DFT results

We ran DFT (PBEsol) on MgInB4 [P6/mmm] and found that its density of states N(E) averaged over approximately E_F ± 0.2 eV is 0.169 states/eV per atom.
We ran hybrid DFT (HSE06) on Ag5PO4F2 [Amm2] and found that its ΔE_f is -1.16 eV/atom.
When Ba2SiTeSe3 [P21/m] is calculated with DFT (r2SCAN), the computed minimum direct band gap is 2.256 eV.
When Ti5W4Ir [P4/mmm] is calculated with DFT (PBEsol), the cell volume per atom is 15.3 Å³/atom.
We ran DFT (PBEsol) on MnPd2Pt9 [P4/mmm] and found that its density of states N(E) averaged over approximately E_F ± 0.4 eV is 1.259 states/eV per atom, its spin polarisation of the electronic states near the Fermi level is 12.47 %, its Voigt–Reuss–Hill shear modulus is 83.21 GPa, its VRH-averaged elastic modulus E is 225.6 GPa, its elastic stiffness c11 is 336.2 GPa and its elastic stiffness c12 is 229.8 GPa.
When TiMoCo8Al2 [P3m1] is calculated with DFT (PBEsol), the elastic stiffness c13 is 140.2 GPa, the elastic stiffness c33 is 381.6 GPa, the elastic stiffness c44 is 60.19 GPa, the largest atomic spin magnetic moment is 0.726 Bohr magnetons, the Poisson's ratio from the Hill-averaged bulk and shear moduli is 0.328 and the v_L (polycrystal) is 6.564 km s⁻¹.
When In2Ga4AlSb7 [R3m] (under biaxial strain of +3% in the (11-20) plane) is calculated with PET-MAD-S 1.6 (machine-learned potential), the cell volume per atom is 32.0 Å³/atom.
We ran vdW-DF on InGaAl2N3P [Imm2] (remark: doubtful: it includes the strain energy of another functional's geometry) and found that its ΔE_f is -0.62 eV/atom.
When α-selenium(IV) oxide (external pressure of 4.5 GPa) is calculated with r²SCAN+D3(BJ), the median optical excitation energy is 7.302 eV.
When ZrPd2Ga [Fm-3m] is calculated with DFT (r2SCAN), the density of states N(E) averaged over approximately E_F ± 0.2 eV is 0.625 states/eV per atom and the average Fermi velocity is 4.254 10⁵ m/s.
When Ba5In [P4/mmm] (+2% uniaxial strain parallel to [100]) is calculated with DFT (r2SCAN), the cell volume per atom is 57.6 Å³/atom.
When InGa3N4 [R3m] (+3% shear, axes [0001] and [1-100]) is calculated with DFT (PBEsol), the conduction-band effective mass is 0.09 mₑ.
When Fe5Si7 [I4mm] (-2% biaxial strain in the (001) plane) is calculated with PBEsol+DMFT, the largest local d moment surviving at long times in the paramagnet is 0.387 Bohr magnetons, the largest instantaneous d-electron local moment is 1.666 Bohr magnetons and the quasiparticle mass enhancement is 1.456.
When NaCrHfO4 [Pmc21] is calculated with PBE+U, the a is 3.124 angstrom, the b lattice parameter is 11.04 angstrom and the unit-cell parameter c is 9.394 angstrom.
We ran DFT (r2SCAN) on ilmenite zinc tin trioxide and found that its mass density is 6.726 g/cm^3, its mean distance to the closest neighbouring atom is 2.035 angstrom, its a is 5.310 angstrom, its unit-cell parameter c is 14.08 angstrom and its average nearest-neighbor distance at the 6-coordinate Zn site is 2.163 angstrom. As measured, it has a = 5.284, c = 14.091 Å (ilmenite, powder X-ray diffraction).
We ran rev-vdW-DF2 on C5As4 [R3c] (remark: doubtful: the cell is unstable against strain in DFT) and found that its elastic stiffness c11 is 4.42 GPa, its elastic stiffness c12 is 4.25 GPa, its elastic stiffness c13 is 1.52 GPa, its elastic stiffness c33 is 20.88 GPa and its elastic stiffness c44 is -1.21 GPa.
When Al7As3P4 [R3m] is calculated with hybrid DFT (HSE06), the computed E_g is 1.92 eV.
We ran DFT (r2SCAN) on RbFeGaF6 [P312] (+1.2% shear, axes [0001] and [1-100]) (remark: doubtful: the cells may differ in a second way, such as a distortion that only some of them made, so their differences needn't come from the stated change) and found that its E(ε) − E(0) is -0.562 meV/atom.
When La2SnO2 [I4/mmm] is calculated with DFT (PBEsol), the elastic stiffness c33 is 73.74 GPa, the elastic stiffness c44 is 25.37 GPa, the Poisson's ratio from the Hill-averaged bulk and shear moduli is 0.267, the v_L (polycrystal) is 3.988 km s⁻¹, the transverse wave speed c_T in a polycrystalline solid is 2.249 km s⁻¹ and the Debye temperature (elastic) is 261.8 K.
We ran HISS on BaEuAg2Cu2Ge4 [C222] (uniaxially strained by +2% along [001], zero transverse strain) (remark: doubtful) and found that its density of states N(E) averaged over approximately E_F ± 0.2 eV is 0.297 states/eV per atom.
We ran hybrid DFT (HSE06) on MgPdO3 [P63/mmc] and found that its computed E_g is 3.10 eV.
When Li10Zn4O9 [P42/nmc] (under biaxial strain of +1% in the (001) plane) is calculated with DFT (PBEsol), the computed E_g is 2.35 eV.
We ran hybrid DFT (HSE06) on monoclinic aluminium niobate (+0.75% uniaxial strain parallel to [010]) (remark: doubtful) and found that its conduction-band effective mass is 1.26 mₑ.
When GeSn8C [Cm] is calculated with DFT (PBEsol), the cell volume per atom is 28.9 Å³/atom.
When CuSnF6 [P-31c] is calculated with DFT (r2SCAN), the ΔE_f is -2.34 eV/atom.
When LaScO3 [P2/c] (on the lattice of LaLuO3) is calculated with hybrid DFT (HSE06), the conduction-band effective mass is 1.29 mₑ.
When Sc3ZrPt2 [P4/mmm] is calculated with SOGGA11, the ΔE_f is -0.83 eV/atom.
When Zr3TiS8 [R-3m] is calculated with r²SCAN+D3(BJ), the computed minimum direct band gap is 0.794 eV.
We ran DFT (PBEsol) on W2S2TeSe [Imm2] and found that its density of states N(E) averaged over approximately E_F ± 0.4 eV is 0.503 states/eV per atom.
We ran MACE-MPA-0 (machine-learned potential) on RhIn3 [Pnma] and found that its softest optical mode frequency at q = 0 (negative if unstable) is 43.49 cm⁻¹.
When Au3Ga2 [P-3m1] is calculated with WC, the density of states N(E) averaged over approximately E_F ± 0.2 eV is 0.299 states/eV per atom.
When Cd5Sn3 [P4/mmm] is calculated with TM (remark: doubtful: the cell isn't fully relaxed), the ΔE_f is 0.00 eV/atom.